1. Cu-Ni-Co compound CuNiCo4 (F-43m): MACE-MPA-0 (machine-learned potential) volume 11.8 Å³/atom
2. Mo4ZrN4 (I4/m): SevenNet-l3i5 (machine-learned potential) ΔEf -0.47 eV per atom
3. dicadmium stannate (C2/m): r²SCAN mass density 7.244 g/cm³, mean nearest-neighbour (NN) spacing 2.089 angstrom, cell length a 11.05 angstrom, lattice parameter b 3.268 angstrom, c-axis lattice parameter 5.730 angstrom, β (conventional cell) 115.5 deg
4. ordered Mg0.8Cd0.2Te (I-4m2): LDA ΔEf -0.74 eV per atom
5. Ti-W-Ni compound Ti2WNi (Fm-3m), uniaxial strain ∥ [001]: +0.5%: GGA-PBEsol DOS near EF (about ±0.2 eV) 0.490 states/eV per atom, avg. Fermi velocity vF 3.097 10⁵ m/s, total energy per atom referenced to zero strain 0.251 meV atom⁻¹, uniaxial stress σ (positive in tension) 1.101 GPa
6. Ba2HfO4 (barium hafnium oxide) (I4/mmm): HSE calculated energy gap 4.85 eV
7. SrMgSe2 (strontium magnesium selenide) (R-3m), +1.5% (0001) biaxial strain, out-of-plane dimension fixed: vdW-DF3-opt1 total energy per atom referenced to zero strain 4.065 meV atom⁻¹, mean in-plane normal stress in the tension-positive convention 1.773 GPa
8. CaAu2GeSe2Te2 (C2): rev-vdW-DF2 (remark: doubtful: it relaxed to a cell whose proportions differ from the given one's by over 8%) ΔEf -0.44 eV per atom
9. ordered Sr0.25Ca0.75Te0.5S0.5 (Cmmm), biaxial ε∥ = +0.75%, (001) plane: r²SCAN volume 29.5 Å³/atom
10. Ni-Al compound NiAl2 (Immm): LDA DOS near EF (about ±0.4 eV) 0.332 states/eV per atom, highest Γ-point phonon frequency of the simulation cell 428.6 cm-1
11. Sr2Ir2AlSi (strontium iridium aluminum silicide) (P4mm), biaxial ε∥ = -4.5%, (001) plane: SCAN volume 23.4 Å³/atom
12. Hf-Pt-Pd-Cu compound HfPtPdCu (I-4m2), biaxial ε∥ = +2.4%, (001) plane: HSE (remark: doubtful) total energy per atom referenced to zero strain 10.61 meV atom⁻¹